Simulation summary

1. In7PAs6 (space group R3m), -2% uniaxial strain along [11-20]: DFT-r2SCAN E_strained − E_unstrained 2.898 meV per atom, uniaxial stress (tension positive) -1.665 GPa
2. tetragonal HfO2, -3% biaxial strain in the (110) plane: DFT-PBEsol E_strained − E_unstrained 32.04 meV per atom, mean in-plane stress σ∥ (positive = tensile) -16.45 GPa
3. orthorhombic RhGeO4 (space group Cmmm), +2% uniaxial strain along [010]: MACE-MPA-0 (machine-learned potential) E_strained − E_unstrained 4.199 meV per atom, uniaxial stress (tension positive) 6.361 GPa
4. Rb2CdF4 (space group I4/mmm), +1.6% biaxial strain in the (001) plane: DFT-r2SCAN E_strained − E_unstrained 2.507 meV per atom, mean in-plane stress σ∥ (positive = tensile) 1.252 GPa